DFT results

[r2SCAN] Mg2Pd3Pt3 [Pmmm, #47]: imaginary dielectric function ε_2 (interband only) at 0.5 eV = 58, imaginary dielectric function ε_2 (interband only) at 0.75 eV = 44, imaginary dielectric function ε_2 (interband only) at 1 eV = 36, imaginary dielectric function ε_2 (interband only) at 1.25 eV = 28, imaginary dielectric function ε_2 (interband only) at 1.5 eV = 23, imaginary dielectric function ε_2 (interband only) at 2 eV = 18
[r2SCAN+U] Na2WF7 [C2/c]: electric field gradient V_zz at Na = 0.61 ×10²¹ V/m², sodium electric field gradient (EFG) asymmetry parameter = 0.61, Na NQCC (absolute value) = 1.53 MHz, highest zero-field quadrupole resonance frequency of the Na nuclei = 0.809 MHz, electric field gradient V_zz at W = 31.0 ×10²¹ V/m², tungsten electric field gradient (EFG) asymmetry parameter = 0.02
[r2SCAN] Mg2RhAg [Fm-3m]: imaginary dielectric function ε_2 (interband only) at 0.5 eV = 40, imaginary dielectric function ε_2 (interband only) at 0.75 eV = 33, imaginary dielectric function ε_2 (interband only) at 1 eV = 11, imaginary dielectric function ε_2 (interband only) at 1.25 eV = 11, imaginary dielectric function ε_2 (interband only) at 1.5 eV = 12, imaginary dielectric function ε_2 (interband only) at 2 eV = 9.4
[r2SCAN] Zr6PdZn [Pm-3, #200]: real part of the dielectric constant at a wavelength of 633 nm = -16, imaginary relative permittivity (2nk) at 633 nm = 27
[r2SCAN+U] K2Co(NO2)2Cl2 [P-1]: enthalpy of formation = -1.10 eV/atom
[r2SCAN+rVV10] C18H4CuF10N2O4 [P-1, #2]: electric field gradient V_zz at Cu = -11.0 ×10²¹ V/m², copper electric field gradient (EFG) asymmetry parameter = 0.20, Cu NQCC (absolute value) = 58.6 MHz, highest zero-field quadrupole resonance frequency of the Cu nuclei = 29.5 MHz
[r2SCAN+U] BaLaPuO6 [P-31c]: saturation magnetization = 0.071 T
[HSE06] TlFeBr4 [I4_1/amd, #141]: calculated bandgap energy = 2.80 eV
[r2SCAN+U] V4O3F9 [P1, #1]: effective mass of electrons at an angle of 14° to the crystallographic b axis = 13 m0, effective mass of electrons at an angle of 19° to [10−1] = 17 m0
[r2SCAN] Y2CuP [Amm2, #38]: saturation magnetization = 0.13 T, spin polarization at the Fermi level = 4 %
[r2SCAN] Fe3Rh2Ir3 [Pmmm, #47]: saturation magnetization = 0.35 T, spin polarization at the Fermi level = -10 %
[r2SCAN+U] CsFePdF6 [P312, #149]: energy above the ground-state hull = 43 meV atom⁻¹, theoretical density = 3.92 g/cc [expt.: CsFePdF6 (cubic, Fd-3m): density 4.51 g/cm³ (X-ray)]
[r2SCAN] KTl2AgF8 [Pmmm, #47]: m*_h,b = 4.2 m0
[r2SCAN] β-CeZnPO: mean Bader charge on cerium atoms = 1.97 e, mean Bader charge on zinc atoms = 0.65 e, mean Bader charge on phosphorus atoms = -1.26 e, mean Bader charge on oxygen atoms = -1.36 e
[r2SCAN] AcMgSnH [P4/nmm, #129]: mean atomic volume = 23.0 Å³ per atom
[r2SCAN] Co2CrGe [Fm-3m, #225]: density of states at the Fermi level = 0.49 per eV per atom
[r2SCAN] Hf3Fe2Zn3 [P-62m, #189]: mean atomic volume = 16.5 Å³ per atom
[r2SCAN] CaBiTi(PO4)3 [R3c, #161]: electron m* (∥ c) = 44 m0
[r2SCAN+rVV10 shifted to the HSE06 gap] Na2PuSnCl8 [P2/m, #10]: long-wavelength index of refraction = 4.18, electronic dielectric constant = 17.5, refractive index at 589 nm = 1.95, zero-frequency electronic birefringence Δn(0) = 3.999, double refraction for 589 nm light = 0.132, absorption threshold for vertical transitions at α = 1 μm⁻¹ = 0.17 eV
[r2SCAN] ZrZnAl4 [Cmmm, #65]: first-neighbor distance r(Al–Al) = 2.82 Å, Zn–Al nearest-neighbor distance = 2.85 Å, Zr–Zn nearest-neighbor distance = 2.85 Å
[r2SCAN] HfZr2Al [P4/mmm]: enthalpy of formation = -0.21 eV/atom
[r2SCAN] HP-LaPtSn: imaginary dielectric function ε_2 (interband only) at 3 eV = 16, imaginary dielectric function ε_2 (interband only) at 5 eV = 9.5
[r2SCAN] Cu2ZnB2O6 [P2_1/c, #14]: net magnetic moment μ = 0.00 μB/atom
[r2SCAN+rVV10] K2SmTmTe4 [P2/m, #10]: m_e* = 0.51 m0
[r2SCAN] Cu3Te2S [Cmcm]: interband ε_2 averaged over 800–2500 nm = 11
[HSE06] RuW2Se4 [P-1]: calculated minimum vertical gap between the valence and conduction bands = 1.10 eV, calculated SOC-corrected band gap = 1.02 eV, calculated minimum vertical band gap in the presence of SOC = 1.02 eV
[r2SCAN] CaYAuIn [P4mm, #99] (remark: metallic, and in good metals electrons carry most of the heat): B/G ratio = 1.93, compressional wave velocity = 3.63 km s⁻¹, transverse elastic wave velocity v_t = 2.01 km s⁻¹, average sound velocity = 2.24 km s⁻¹, Debye temperature θ_D = 226 K, minimum lattice thermal conductivity κ_min = 0.49 W/m-K
[r2SCAN] SrPt2Sb2 [I4/mmm, #139]: interband ε_2 averaged over 800–2500 nm = 14
[r2SCAN+rVV10] Ba2HOBr [P3m1, #156]: m_e* (∥ ab) = 1.7 m0, electron m* (∥ c) = 2.4 m0
[r2SCAN] NiP2S6 [C2, #5]: r2SCAN band gap without spin-orbit coupling = 0.39 eV
[r2SCAN+rVV10] Ba4Sb3 [I-43d, #220]: G-modulus = 15.5 GPa, E-modulus = 39.8 GPa, Poisson's ratio = 0.28, theoretical density = 5.33 g/cc, bulk modulus −V(∂P/∂V) = 30.6 GPa, universal anisotropy index A^U = 0.47
[r2SCAN] MgPdTe [F-43m, #216]: G-modulus = 24.3 GPa, E-modulus = 66.5 GPa, Poisson's ratio = 0.37, theoretical density = 6.67 g/cc, bulk modulus −V(∂P/∂V) = 83.2 GPa, universal anisotropy index A^U = 0.40